Calculated properties

| crystal | symmetry | method | lowest optical phonon at the zone centre (negative if imaginary) [cm⁻¹] |
|---|---|---|---|
| CaMg2Al2 | I4/mmm | r2SCAN | 130.6 |